Q: What does PBEsol give for the band of the O-H stretch of OH bonded to Si (2 modes per cell) at the reacting site before the step O-H* + SiMe3(OEt) → O-SiMe2(OEt)* + CH4 on amorphous SiO2 with 4.1 OH per nm² (1.5 nm² cell) (remark: such values missed their lab check in r2SCAN+rVV10; one small patch, and a learned potential made the glass)?
A: The intensity-weighted average harmonic wavenumber is 3743 cm^-1.

Q: What does rev-vdW-DF2 give for the band of the bend of GeH bonded to B and two Ge (mixed with the Ge-B stretch of BH2 bonded to two Ge; skeletal bend at GeH bonded to B and two Ge; the lower in wavenumber of 2 such; one mode per cell) at the reacting site after the step BH3(g) → BH2* + H* (at the two atoms of one dimer (bare Ge and bare Ge)) on bare Ge(001)-2×1 (cell area 2.6 nm²) (remark: other bonds also changed, which the equation doesn't show; the product may have lower forms)?
A: The ω_harm is 466 cm^-1.

Task: estimate the r2SCAN+rVV10 result for the band of the antisymmetric Hf-O stretch of OH bonded to two Hf (3 modes per cell) at the reacting site after the step O-H* + HfCl4 → O-HfCl3* + HCl on hydroxyl-covered monoclinic HfO₂(001) with 7.6 bridged OH groups per nm² (cell area 1.1 nm²) (remark: such values missed their lab check in r2SCAN+rVV10; the product may have lower forms; less sure, as it couples to atoms that were held).
Answer: intensity-weighted average harmonic wavenumber 553 cm^-1 and harmonic wavenumber with deuterium substituted for hydrogen 533 cm^-1

Q: What does PBEsol give for the band of the C-O stretch of CO bonded to W (the higher in wavenumber of 2 such; one mode per cell) at the reacting site before the step W(CO)5* → W(CO)4* + CO* (earlier: W(CO)6 dissociates at its bond to CO) on bare Ru(0001) (1.0 nm² cell) (remark: such values missed their lab check in r2SCAN+rVV10)?
A: The ω_harm is 2068 cm^-1.

Task: estimate the r2SCAN result for a complex of P replacing N and interstitial F in Ga1 N1 (charge -1, Cs symmetry, local vibrational mode: the 9th highest of 9, mainly a stretch of Ga-F, in a phonon gap) (remark: its lab check passed, but had no case like this; the structure may be metastable in r2SCAN).
Answer: harmonic vibrational wavenumber 353 cm^-1

Task: estimate the PBEsol result for the band of the Ga-O stretch of O bonded to Ga and Si (one mode per cell) at the reacting site before the step O-SiH2(NEt2)* + H2O → O-SiH2(OH)* + HNEt2 (earlier: SiH2(NEt2)2 binds at O-H and loses NEt2 as HNEt2) on amorphous InGaZnO₄ surface model (OH coverage = 6.9 nm⁻²) (cell area 1.2 nm²) (remark: such values missed their lab check in r2SCAN+rVV10; one small patch, and a learned potential made the glass).
Answer: ω_harm 566 cm^-1

Task: estimate the r2SCAN+rVV10 result for the band of the symmetric Ge-Si stretch of SiH2 bonded to two Ge (one mode per cell) at the reacting site before the step SiH2* → SiH* + H* (bridging neighbouring atoms of two dimers in one row (Ge and Ge)) on otherwise clean Si(001)-2×1 (2.4 nm² cell) (remark: less sure, as it couples to atoms that were held).
Answer: ω_harm 316 cm^-1 and harmonic wavenumber with deuterium substituted for hydrogen 306 cm^-1

Q: What does r2SCAN+rVV10 give for the band of the O-H stretch of OH bonded to two Al (the lower in wavenumber of 2 such; 3 modes per cell) at the reacting site before the step Ru(dmbd)(CO)3 → Ru(dmbd)(CO)2* + CO (dmbd = 2,3-dimethylbutadiene) on hydroxylated α-Al2O3(0001), with 15.3 bridging OH per nm² (1.4 nm² cell) (remark: such values missed their lab check in r2SCAN+rVV10)?
A: The intensity-weighted average harmonic wavenumber is 3806 cm^-1, the anharmonic wavenumber ν̃_anh (Morse approximation) is 3619 cm^-1 and the harmonic wavenumber with deuterium substituted for hydrogen is 2769 cm^-1.

Q: What does r2SCAN give for interstitial H in cubic Sc₂O₃ [Ia3̄, No. 206] (charge -1, C3 symmetry, local vibrational mode: the 2nd highest of 2)?
A: The harmonic vibrational wavenumber is 965 cm^-1, the harmonic mode frequency ω (80-site supercell, Brillouin zone sampled at one point) is 934 cm^-1 and the ω_harm (defect H → D) is 736 cm^-1.

Q: What does PBEsol give for the band of the rock of CH3 bonded to Si (the highest in wavenumber of 4 such; one mode per cell) at the reacting site after the step SiMe3(NMe2) → SiMe3* + NMe2* on InP(110), clean surface (cell area 1.5 nm²) (remark: the product may have lower forms)?
A: The ω_harm is 851 cm^-1.

Task: estimate the r2SCAN result for a complex of S replacing O and an O-site vacancy in O1 Zn1 (charge 0, Cs symmetry, local vibrational mode: the 3rd highest of 3, in a phonon gap) (remark: its lab check passed, but had no case like this).
Answer: harmonic vibrational wavenumber 341 cm^-1 and harmonic wavenumber ω for the ³⁴S-labeled defect (³⁴S replacing its own ³²S) 334 cm^-1

Task: estimate the PBEsol result for the band of the antisymmetric N-H stretch of hydrogen-bonded NH2 bonded to Si (one mode per cell) at the reacting site after the step N-H* + Hf(NMe2)4 → N-Hf(NMe2)3* + HNMe2 on amorphous Si3N4 with 4.3 NH2 and 4.3 NH per nm² (1.2 nm² cell) (remark: such values missed their lab check in r2SCAN+rVV10; one small patch, and a learned potential made the glass; the product may have lower forms).
Answer: ω_harm 3546 cm^-1

Q: What does r2SCAN+rVV10 give for a gain peak (mostly the rock of CH3 bonded to C; the higher in wavenumber of 2 such) in the infrared difference spectrum (after less before, reacting groups only, field normal to the surface, 20 cm-1 line width) of the step AlMe2(OiPr) → AlMe(OiPr)* + Me* on clean Mo(110) surface (cell area 1.1 nm²) (remark: such values missed their lab check in r2SCAN+rVV10; the product may have lower forms)?
A: The ω_harm is 1186 cm^-1.

Task: estimate the r2SCAN result for a complex of Be replacing Ga and a Ga-site vacancy in As1 Ga1 (charge -1, Cs symmetry, local vibrational mode: the 3rd highest of 3) (remark: the ground state's spin is unsure; a nearby empty level may soften the modes too much).
Answer: harmonic vibrational wavenumber 429 cm^-1 and harmonic mode frequency ω (64-site supercell, Brillouin zone sampled at one point) 428 cm^-1

Q: What does rev-vdW-DF2 give for the band of the antisymmetric C-H stretch of CH3 bonded to Al and Rh (2 modes per cell) at the reacting site before the step Cl* + AlMe2* → AlMe2Cl (earlier: AlMe2Cl monomer dissociates at its bond to Cl) on clean Rh(111) surface (cell area 1.0 nm²) (remark: such values missed their lab check in r2SCAN+rVV10)?
A: The intensity-weighted average harmonic wavenumber is 2934 cm^-1.

Q: What does RPBE at r2SCAN's lattice give for a complex of Ge replacing Ga and N replacing O in monoclinic Ga₂O₃ (charge 0, at a 4-fold site of Ga and a 4-fold site of O, Cs symmetry, local vibrational mode: the only one, mainly a stretch of Ge-N) (remark: its lab check passed, but had no case like this)?
A: The harmonic vibrational wavenumber is 857 cm^-1.